Calculated properties

Task: estimate the r2SCAN+rVV10 with HSE06 band edges result for a film of TiO2(101) (P4_2/mnm) on BaSiO3(001) (P2_12_12_1).
Answer: valence-band edge of the film above that of the substrate 1.59 eV and conduction-band edge of the film above that of the substrate -1.49 eV

Q: What does r2SCAN give for Zr3Si2/Si(111), with O segregation?
A: The interface energy is -0.69 J/m2.

Task: estimate the r2SCAN result for largely disordered PtTl in contact with a-HfO2, with 4.5 interfacial O atoms per nm² (remark: a learned potential made the glass; this method failed its lab check).
Answer: WF_eff 5.627 eV

Task: estimate the r2SCAN+rVV10 with HSE06 band edges result for monolayer GaS on NiSi2(111) (remark: this method failed a lab check: a barrier's change between two contacts, against spectra).
Answer: E_c − E_F at the interface 0.908 eV and E_F − E_v at the interface 2.366 eV

Task: estimate the r2SCAN+rVV10 result for a film of Sr2Nb5O9(001) (P4/mmm) on Rh2S3(100) (Pbcn) (remark: this method failed a lab check: work of separation).
Answer: W_sep 1.74 J/m2

Q: What does r2SCAN with HSE06 band edges give for crystalline Re in contact with a-HfSiO4, with 2 interfacial O atoms per nm² (remark: a learned potential made the glass; doubtful)?
A: The E_F − E_v at the interface is 4.136 eV.

Task: estimate the r2SCAN result for C49-TiSi2/Si(100), with Bi segregation.
Answer: interface energy 1.71 J/m2

Task: estimate the r2SCAN+rVV10 result for a film of Nb2Se9(001) (P-1) on MgGeAs2(001) (I-42d).
Answer: W_sep 1.14 J/m2, shortest nearest-neighbour distance across the interface 2.36 Å and interfacial dipole 0.73 eV

Task: estimate the r2SCAN+rVV10 result for C2/m TaSb2(001) on I4/mmm Ba2ZnN2(110) (remark: this method failed a lab check: work of separation).
Answer: W_sep 2.15 J/m2

Task: estimate the HSE06 result for In substituting for Ge or Si at the SiO2/Si0.5Ge0.5(001) interface (sheet concentration of 1.62×10¹⁴ atoms/cm²) (remark: includes band bending; an idealized interface; this method failed its lab check).
Answer: upward shift of the SiO2 band edges relative to those of Si0.5Ge0.5 caused by the dopant 0.32 eV

Task: estimate the r2SCAN+rVV10 result for a film of MnAs(10-10) (P6_3/mmc) on Ag2F(10-10) (P-3m1).
Answer: W_sep 1.26 J/m2, shortest nearest-neighbour distance across the interface 2.04 Å and contact potential difference Φ(film) − Φ(substrate) -0.08 eV

Task: estimate the r2SCAN+rVV10 result for P-421m BaTe3(001) on F-43m ZnS(100).
Answer: W_sep 1.13 J/m2, shortest nearest-neighbour distance across the interface 2.62 Å and interfacial dipole -1.23 eV

Q: What does dielectric-dependent PBE0 give for a-Nb0.9Sc0.1O2.4/4H-SiC (remark: a learned potential made the glass)?
A: The calculated insulator band gap is 5.427 eV.

Task: estimate the a dielectric-dependent hybrid with spin–orbit coupling result for the junction between LaLuO3 and KNbO3, coherently strained to (001)-oriented SrZr0.75Hf0.25O3 (remark: this method failed a lab check: barrier for electrons).
Answer: conduction-band edge of the second layer above that of the first layer -3.877 eV

Task: estimate the r2SCAN result for a-Si0.7Al0.3O1.85/GaAs (remark: a learned potential made the glass; this method failed its lab check).
Answer: density ρ of the insulating film 2.286 g/cm^3 and optical permittivity of the dielectric 2.199

Q: What does r2SCAN give for an interfacial B_Ge or B_Si defect in the Si0.5Ge0.5/Si(111) heterostructure (sheet concentration of 1.95×10¹⁴ atoms/cm²) (remark: the alloy is an ordered stand-in)?
A: The dopant energy on the Ge sublattice deep inside Si0.5Ge0.5, relative to the primary interface site is -0.02 eV and the dopant energy on the Si sublattice deep inside Si0.5Ge0.5, relative to the primary interface site is -0.05 eV.

Task: estimate the r2SCAN+rVV10 result for a film of Tl(0001) (P6_3/mmc) on MoS2(0001) (R3m).
Answer: shortest nearest-neighbour distance across the interface 3.14 Å and interfacial dipole -1.08 eV

Task: estimate the r2SCAN+rVV10 result for a film of LaYO3(100) (Pnma) on RuAl(110) (Pm-3m) (remark: this method missed its lab check).
Answer: out-of-plane static dielectric constant of the film material (bulk value) 27.6 and bulk high-frequency dielectric constant of the film material along the film normal 4.32

Q: What does r2SCAN+rVV10 give for a film of TiC(100) (Fm-3m) on SiO2(001) (I-42d)?
A: The shortest nearest-neighbour distance across the interface is 1.88 Å and the interfacial dipole is -5.12 eV.

Q: What does r2SCAN give for crystalline HfZrN2 in contact with a-Al2O3, with 4.5 interfacial O atoms per nm² (remark: a learned potential made the glass)?
A: The work function of the separated electrode is 5.191 eV.

Q: What does r2SCAN+rVV10 with HSE06 band edges give for a film of 4H SiC(11-20) on TaON(100) (P2_1/c)?
A: The valence-band edge of the film above that of the substrate is 1.13 eV and the conduction-band edge of the film above that of the substrate is 1.20 eV.

Q: What does r2SCAN+rVV10 give for a film of PdTe2(0001) (P-3m1) on HfZrO4(101) (P-1) [baddeleyite (-101)]?
A: The shortest nearest-neighbour distance across the interface is 2.21 Å and the interfacial dipole is 0.06 eV.

Task: estimate the r2SCAN+rVV10 result for a film of W2C(101) (Pbcn) on La2O2S(0001) (P-3m1).
Answer: shortest nearest-neighbour distance across the interface 2.00 Å and interfacial dipole 2.01 eV

Q: What does r2SCAN+rVV10 with HSE06 band edges give for TaB(001) (Cmcm) on a BaB2Se6(001) (Cmce) substrate (remark: this method failed a lab check: a barrier's change between two metals on one substrate)?
A: The E_c − E_F at the interface is 0.97 eV and the E_F − E_v at the interface is 1.62 eV.